compound & symmetry & case & theory & remark & result \\
\hline
monoclinic P21/c ZrO$_2$ with 6.25% Y substitution on the cation sublattice and, on the O sublattice, 1.56% charge-compensating plus 3.12% uncompensated vacancies & - & stress-free, one quasi-random Zr30Y2O61 cell & HSE06 on r²SCAN+rVV10 geometries & not checked against measurements & calculated bandgap (counting any defect levels) 2.05 eV \\
cyclo[CH$_2$CH$_2$CH$_2$CH$_2$CH$_2$]* on Co/Si-terminated CoSi(100) & - & - & optB88-vdW//rev-vdW-DF2 & the same calculation in rev-vdW-DF2 missed its lab check on binding energies & adsorption Gibbs free energy ΔG$_{ads}$(T, p) at T = 200 °C and p = 10 Pa, harmonic approximation 0.46 eV; adsorption Gibbs free energy ΔG$_{ads}$(T, p) at T = 300 °C and p = 10 Pa, harmonic approximation 0.70 eV; adsorption Gibbs free energy ΔG$_{ads}$(T, p) at T = 400 °C and p = 10 Pa, harmonic approximation 0.93 eV \\
monoclinic HfO$_2$ & P2$_1$/c, no. 14 & Zr–H defect pair ($\mathrm{Zr_{Hf}}$–$\mathrm{H_{i}}$), net spin 1 μB at charge 0 and 0 μB at charge -1, in a metastable form at charge -1 & r2SCAN & one charge is never the lowest (negative U); one charge would lose its carrier to a band; such barriers missed their lab check, and real ones can be far lower & E$_b$,n (classical, CC diagram, q = 0 before capture) 0.18 eV \\
the gas-phase dissociative ionization e⁻ + Sn(SiH3)3 → Sn(SiH3)2⁺ (rearranged) + SiH3 + 2 e⁻ & - & - & CCSD(T)//ωB97X-D3(BJ) & not checked against measurements & E$_{th}$ (thermochemical, 0 K) 9.39 eV \\
reaction Al(iPr-amd)Cl2* → Al(iPr-amd)Cl* + Cl* on Al/Co-terminated CoAl(110) & - & iPr-amd: N,N'-diisopropylacetamidinate & harmonic transition-state theory on optB88-vdW//rev-vdW-DF2 & the same calculation in rev-vdW-DF2 missed its lab check on barriers & log10 of the fraction of gas-phase collisions with the surface that lead to reaction at 300 °C 0.0 \\
ferroelectric LiNbO$_3$ & - & Ga substitutional on Nb ($\mathrm{Ga_{Nb}}$) & r²SCAN with HSE06 band edges & the host's gap is unsure; the carriers probably lie mostly on the host's atoms & charge-state transition level (2+/3+) referenced to the VBM 1.21 eV; charge-state transition level (2+/3+) under the CBM 3.83 eV; charge-state transition level (2-/2+) referenced to the VBM 1.51 eV; charge-state transition level (2-/2+) under the CBM 3.52 eV \\
bare TiN(100) & - & MoO2Cl2 adsorbed on a full inhibitor layer of butylamine (bound by BuNH2 → C4H10N* + ½ H2; 5.6 per nm²), 1.78 nm² cell & transition-state theory on optB88-vdW//r²SCAN+rVV10 & not checked against measurements; it binds more strongly between the inhibitors; with estimated vibrations & Arrhenius parameter E$_a$ of molecular desorption at 400 °C 0.56 eV; log10 k$_{des}$ (k$_{des}$ in s⁻¹) for desorption of the intact molecule at 250 °C 11.0; log10 k$_{des}$ (k$_{des}$ in s⁻¹) for desorption of the intact molecule at 400 °C 12.2; log10 k$_{des}$ (k$_{des}$ in s⁻¹) for desorption of the intact molecule at 550 °C 13.0 \\
MoSi$_2$ & I4/mmm, no. 139 & Re substitutional on Si ($\mathrm{Re_{Si}}$) & PBEsol & not checked against measurements & formation energy relative to the most stable Re site in the extreme Mo-rich limit, where a native defect has zero formation energy 0.13 eV; formation energy relative to the most stable Re site in the extreme Si-rich limit, where a native defect has zero formation energy 8.76 eV; E$_f$ − E$_f$,min for Re sites at mid-range chemical potentials 4.44 eV \\
insertion WOF$_4$(g) + SiH$_2$(g) → WO(SiH$_2$F)F$_3$(g) & - & - & ωB97X-D3(BJ) & - & entropy change of the reaction at 298 K and 1 bar -133.7 J/(mol K); ZPE contribution to the enthalpy of reaction 16.1 kJ/mol \\
*IrHCl₂ + *H → *IrCl₂ + *H₂ on Ir(111) & - & - & r²SCAN+rVV10//rev-vdW-DF2 & this method puts whole depositions too far uphill; a bond is so stretched that an adsorbate may be little more than its pieces & ΔE of reaction with adsorbates at infinite separation 1.34 eV \\
single Li atom on free-standing graphene with a three-atom vacancy & - & where it lands & r²SCAN+rVV10 & this method missed its lab check & distance from the sheet's mid-plane 1.12 Å \\
underdense amorphous InGaZnO$_4$ of density 5.24 g/cm³ & - & O atom (bonded to 1 In and 2 Ga; 2.76 Å from the defect) at an O vacancy holding one H (charge -1; as H on metal; the missing O was bonded to 1 Ga and 2 Zn; nearest metals Zn at 1.3 Å, Zn at 1.6 Å, Ga at 1.7 Å, In at 3.1 Å and Zn at 3.5 Å) & HSE06 on r²SCAN geometries & such values missed their lab check; a learned potential made the glass; metals trap two of the electrons, and in HSE06 such forms are almost never as stable as charge +1 & electric quadrupole coupling constant C_Q of the O-17 nucleus 6.01 MHz \\
clean Rh(111) & - & O atom (bonded to O, and to 2 Rh of the surface) of intact adsorbed O2, coverage 1.01 per nm² & r²SCAN on r²SCAN+rVV10 geometries & - & ground-state QTAIM charge of O -0.40 e; O Bader charge (core-hole state, incl. hole charge) -0.34 e; adsorbate Bader electron gain in the core-hole state (overstates charge transfer) 0.86 \\
isolated P⁰–Zn⁰ atom pair & - & lowest electronic state found, relative to the separate atoms & scalar-relativistic MP2 & not checked against measurements & E$_{int}$ at R = 1.8 Å 1.603 eV; E$_{int}$ at R = 2 Å 0.360 eV; E$_{int}$ at R = 2.2 Å 0.051 eV \\
a-InZnO (In:Zn = 1:1) & - & In atom (bonded to 5 O; 2.98 Å from the defect) at interstitial H (charge -1; as a hydroxyl; nearest metals Zn at 2.0 Å, In at 2.4 Å, In at 2.7 Å, In at 2.7 Å and In at 3.0 Å) & r2SCAN & such values missed their lab check, which had only other elements; a learned potential made the glass; metals trap two of the electrons, and in HSE06 such forms are almost never as stable as charge +1 & C_Q (e²qQ/h) of ¹¹⁵In 164 MHz; quadrupole asymmetry parameter η 0.36 \\
bare Ru(0001) versus methylated amorphous SiO2 (a model of SiOCH), with 2.8 Si-CH3 and 1.4 OH per nm² & - & initial uptake of (benzene)(1,3-cyclohexadiene)ruthenium after the inhibitor bis(dimethylamino)dimethylsilane (100 Pa; a layer with a one-molecule gap in each cell wherever it stays, which leaves SiOCH with none), precursor at 10 Pa & transition-state theory on rev-vdW-DF2//r²SCAN+rVV10 (no better than guessing on published processes) & this method missed its lab check on sticking probabilities; first steps on ideal surfaces, not a film's selectivity; one patch of a glass that a learned potential made; the limits are for a further step that takes 1 s or no time; the slab may have a lower form; this approach missed its lab check on selectivity; uptake on Ru(0001) may be too high; uptake on SiOCH may be too low & lower bound on log10(r$_{uptake}$ on Ru(0001) / r$_{uptake}$ on SiOCH) at 150 °C 11.1; lower bound on log10(r$_{uptake}$ on Ru(0001) / r$_{uptake}$ on SiOCH) at 250 °C 10.2; lower bound on log10(r$_{uptake}$ on Ru(0001) / r$_{uptake}$ on SiOCH) at 350 °C 9.6; upper bound for the uptake rate on Ru(0001) relative to that on SiOCH, as log10, at 150 °C 14.4; upper bound for the uptake rate on Ru(0001) relative to that on SiOCH, as log10, at 250 °C 15.4; upper bound for the uptake rate on Ru(0001) relative to that on SiOCH, as log10, at 350 °C 16.1 \\